DFT results

When Al(001)/Ge(001) interface with B on the Ge site (1.55×10¹⁴ per cm²) is calculated with r²SCAN (remark: the reference site may not be converged; an idealized interface; this method failed its lab check), the segregation energy (from the interior of Ge) is -0.35 eV.

We ran r²SCAN on substitutional Sn on the Al or Ga site at the AlN/GaN(0001) heterointerface (0.71×10¹⁴ per cm²) and found that its segregation energy (from the interior of GaN) is 0.27 eV and its segregation energy (from the interior of AlN) is -0.11 eV.

When substitutional Ga on Ge or Si sites at the Si0.5Ge0.5/Si(001) interface (1.69×10¹⁴ per cm²) is calculated with HSE (remark: the alloy is an ordered stand-in), the segregation energy (from the interior of Si) is -0.31 eV, the segregation energy (from the interior of Si0.5Ge0.5) is 0.06 eV and the partition energy (inside Si0.5Ge0.5 less inside Si) is -0.38 eV.

We ran r²SCAN on substitutional Al on the Si site at the Er3Si5(11-21)/Si(001) interface (0.42×10¹⁴ per cm²) (remark: another sort of site lies lower; an idealized interface; this method failed its lab check) and found that its segregation energy (from the interior of Si) is -0.99 eV, its segregation energy (from the interior of Er3Si5) is 0.15 eV and its shift of the electron barrier (doped less clean) is -0.01 eV.

We ran r²SCAN on Ga in place of Si at the interface of ZrSi2(010) on Si(001) (0.42×10¹⁴ per cm²) (remark: the contact is strongly strained; the reference site may not be converged; an idealized interface; this method failed its lab check) and found that its segregation energy (from the interior of Si) is -0.69 eV and its segregation energy (from the interior of ZrSi2) is 0.13 eV.

When substitutional B on the Ga or In site at the In0.5Ga0.5As/InP(001) heterointerface (0.72×10¹⁴ per cm²) is calculated with r²SCAN, the segregation energy (from the interior of InP) is -0.10 eV, the segregation energy (from the interior of In0.5Ga0.5As) is -0.29 eV and the shift of the band offsets (In0.5Ga0.5As less InP) is 0.00 eV.

When substitutional As on the Si site at the GaP/Si(001) interface (1.69×10¹⁴ per cm²) is calculated with r²SCAN, the segregation energy (from the interior of Si) is -0.11 eV.

When O as an interstitial at the interface of Ge on Si0.25Ge0.75(001) (0.79×10¹⁴ per cm²) is calculated with r²SCAN (remark: the alloy is an ordered stand-in), the segregation energy (from the interior of Si0.25Ge0.75) is 0.03 eV, the segregation energy (from the interior of Ge) is -1.87 eV and the shift of the band offsets (Ge less Si0.25Ge0.75) is -0.01 eV.